DFT results

compound & symmetry & system & functional & remark & result \\
\hline
Ru(0001), with a quarter layer of O in hcp hollows (2×2) & - & band of the skeletal bend at C bonded to three C, Pt and Ru (mixed with the rock of CH2 bonded to C and Ru; Pt-C stretch of CH3 bonded to Pt; the 2nd highest in wavenumber of 4 such; one mode per cell) at the reacting site after the step Pt(MeCp)Me3 → C9H15Pt* + H* (Pt(MeCp)Me3 dissociates at a C-H bond of the ring's methyl), 1.0 nm² cell & r2SCAN+rVV10 & such values missed their lab check in r2SCAN+rVV10; the product may have lower forms & harmonic wavenumber 585 cm-1 \\
wurtzite aluminum nitride & No. 186 & H interstitial adjacent to an Y-for-Al substitution, charge -1, Cs symmetry, local vibrational mode: the highest of 3, mainly a stretch of Y-H & r²SCAN & - & harmonic wavenumber 1771 cm-1; harmonic wavenumber (D in place of the defect's H) 1265 cm-1 \\
(101)-oriented alpha-cristobalite SiO2 with 4.9 Q3 Si-OH surface sites per nm² & - & gain peak (mostly the O-H stretch of weakly hydrogen-bonded OH bonded to Si; the higher in wavenumber of 2 such) in the infrared difference spectrum (after less before, reacting groups only, field normal to the surface, 20 cm-1 line width) of the step Hf-O-H* + AlMe3 → Hf-O-AlMe2* + CH4 (earlier: HfCl4 binds at O-H and loses Cl as HCl, then H2O replaces the grafted group's Cl with OH, releasing HCl (three times)), 1.6 nm² cell & r2SCAN+rVV10 & such values missed their lab check in r2SCAN+rVV10; the product may have lower forms & harmonic wavenumber 3769 cm-1 \\
β-Si3N4(10-10) with 4.5 NH2/nm² and 4.5 NH/nm² & - & band of the antisymmetric N-H stretch of hydrogen-bonded NH2 bonded to Si (4 modes per cell) at the reacting site before the step N-H* + Hf(NMe2)4 → N-Hf(NMe2)3* + HNMe2, 1.3 nm² cell & GGA-PBEsol & such values missed their lab check in r2SCAN+rVV10 & harmonic wavenumber (intensity-weighted mean) 3439 cm-1 \\